DFT results

SnGePb6 (P-42m)
functional: GGA-PBEsol
volume: 37.9 Å³ per atom

monoclinic Zn2Si2PAs3 (C2)
functional: PBEsol+D3(BJ)
volume: 20.5 Å³ per atom